CaP2 (P21/c) | r2SCAN + spin-orbit coupling (remark: The undoped crystal's own electrons and holes change the coefficient by 10 μV/K or more up to 10¹⁸ per cm³ at 900 K, and the second set's often at heavier doping and lower temperature too. Those values hang on the gap, and on giving electrons and holes the same relaxation time. r2SCAN usually makes a gap too narrow. HSE06 gives these bands a gap of 1.52 eV) | undoped Seebeck coefficient (600 K): 72 μV/K | undoped Seebeck coefficient (900 K): 22 μV/K
VCr2Ga (P42/mmc) | r2SCAN | energy above hull: 61 meV/atom | states at Fermi level: 0.43 per eV per atom | unenhanced Sommerfeld coefficient: 4.08 mJ/(mol K²) | density: 6.62 g/cm³
hP12-WB2 (P63/mmc) | r2SCAN + spin-orbit coupling (remark: The undoped crystal's own electrons and holes change the coefficient by 10 μV/K or more up to 10²¹ per cm³ at 300 K, up to 10²¹ at 600 K and up to 10²¹ at 900 K, and the second set's often at heavier doping and lower temperature too. Those values, of which some even have their sign reversed, hang on the overlap, and on giving electrons and holes the same relaxation time. r2SCAN can close a real gap) | undoped Seebeck coefficient with scattering by density of states (300 K): -13 μV/K
tri-alpha-PbO2-type zinc tantalate, Zn_i, optimal growth conditions for forming the defect | r2SCAN with HSE06 band edges (remark: further charges may be stable) | formation energy with Fermi level in mid gap: -1.08 eV
Cr2MnNi9 (P4/mmm, no. 123) | r2SCAN + spin-orbit coupling | orbital moments (spins along c, Cr): 0.015 μB | orbital moments (spins along c, Mn): 0.015 μB | orbital moments (spins along a, Cr): 0.014 μB | orbital moments (spins along a, Mn): 0.014 μB
Sr3Ir4Ga4 (I-43m, no. 217) | r2SCAN | field gradient Vzz (Ir): -16.1 ×10²¹ V/m² | field gradient's asymmetry (Ir): 0.00
CaPtSn2 (Cmcm) | r2SCAN | field gradient Vzz (Pt): -6.20 ×10²¹ V/m² | field gradient's asymmetry (Pt): 0.43
CrPd2Pt (I-4m2, no. 119) | r2SCAN | field gradient's asymmetry (Cr): 0.28 | field gradient Vzz (Pt): 0.91 ×10²¹ V/m² | field gradient's asymmetry (Pt): 0.27
CoNi4Zn3 (P4/mmm) | r2SCAN + spin-orbit coupling | magnetic anisotropy constant: -0.039 MJ/m³ | magnetic anisotropy energy: -0.0073 meV per magnetic atom
BaAgAuSn2 (I-4m2, no. 119) | r2SCAN | field gradient Vzz (Au): -2.29 ×10²¹ V/m² | field gradient's asymmetry (Au): 0.00 | quadrupole coupling size (Au): 30.3 MHz | highest NQR line (Au): 15.2 MHz
Na4OsN3 (Cc, no. 9) | r2SCAN | field gradient Vzz (Os): 39.9 ×10²¹ V/m² | field gradient's asymmetry (Os): 0.29 | quadrupole coupling size (Os): 831 MHz | highest NQR line (Os): 421 MHz
V6FeRh (Cmmm, no. 65) | r2SCAN + spin-orbit coupling | orbital moments (spins along c, Fe): 0.032 μB | orbital moments (spins along c, Rh): 0.015 μB | orbital moments (spins along b, Fe): 0.031 μB | orbital moments (spins along b, Rh): 0.015 μB
BaAgP (P63/mmc, no. 194) | r2SCAN + spin-orbit coupling (remark: The undoped crystal's own electrons and holes change the coefficient by 10 μV/K or more up to 10¹⁸ per cm³ at 600 K and up to 10¹⁹ at 900 K, and the second set's often at heavier doping and lower temperature too. Those values hang on the gap, and on giving electrons and holes the same relaxation time. r2SCAN usually makes a gap too narrow. HSE06 gives these bands a gap of 0.74 eV) | undoped Seebeck coefficient (c, 300 K): -95 μV/K | undoped Seebeck coefficient (c, 900 K): -21 μV/K
AuMo6Se6 (C2/m, no. 12), 197Au nuclear gamma resonance (NGR) spectrum | r2SCAN+rVV10 | quadrupole splitting (Au): -2.67 mm/s | field gradient Vzz (Au): -25.1 ×10²¹ V/m² | field gradient's asymmetry (Au): 0.09
Sr2MgBi2 (Cmc21, no. 36), holes in the valence band | r2SCAN + spin-orbit coupling (remark: The undoped crystal's own electrons and holes change the coefficient by 10 μV/K or more up to 10¹⁸ per cm³ at 600 K and up to 10¹⁹ at 900 K, and the second set's often at heavier doping and lower temperature too. Those values hang on the gap, and on giving electrons and holes the same relaxation time. r2SCAN usually makes a gap too narrow. HSE06 gives these bands a gap of 0.47 eV) | Seebeck coefficient at 900 K (doping 1e+18 per cm³): 25 μV/K
Fr3Rb2AuSb2 (R-3m, no. 166), 197Au nuclear gamma resonance (NGR) spectrum | r2SCAN+rVV10 | quadrupole splitting (Au): -5.42 mm/s | field gradient Vzz (Au): -51.1 ×10²¹ V/m² | field gradient's asymmetry (Au): 0.00
Ba2BN2F (Pnma), holes | HSE06 + spin-orbit coupling | highest power factor over relaxation time (900 K): 28 ×10¹⁰ W/(m K² s)
Ba4TiN4 (P-1), Ba vacancy, site 2i at 0.25 0.73 0.46 | r2SCAN with HSE06 band edges | unpaired electrons (charge +2): 2
NiGe/Ga2AsSb (110) | r2SCAN with HSE06 band edges (remark: this method failed a lab check: a barrier's change between two contacts on one III–V crystal; this method failed a lab check: a barrier's change between two nitrides or other such compounds on Si or Ge) | electron barrier: 0.14 eV | hole barrier: 0.27 eV
Ca4V2O9 (P-3c1, no. 165), electrons as charge carriers | r2SCAN + spin-orbit coupling (remark: The electrons are so heavy that they may hop rather than move in bands, which the calculation assumes) | highest power factor over relaxation time (300 K): 8.2 ×10¹⁰ W/(m K² s) | highest power factor over relaxation time (600 K): 7.4 ×10¹⁰ W/(m K² s) | highest power factor over relaxation time (900 K): 7.0 ×10¹⁰ W/(m K² s)
V3Fe8Al (P3m1, no. 156) | r2SCAN + spin-orbit coupling | orbital moments (spins along c, Al): -0.002 μB | orbital moments (spins along a, Al): -0.003 μB
La4InSi (P21/m, no. 11) | r2SCAN | field gradient Vzz (In): 1.57 ×10²¹ V/m² | field gradient's asymmetry (In): 0.37 | quadrupole coupling size (In): 29.3 MHz | highest NQR line (In): 4.84 MHz | field gradient's asymmetry (Si): 0.46
Sr5Ir3O12 (P-62m, no. 189) | r2SCAN | states at Fermi level with spin-orbit coupling: 0.17 per eV per atom
Cu2SiSeS2 (Imm2, no. 44) | r2SCAN | hole polaron mass: 1.0 m_e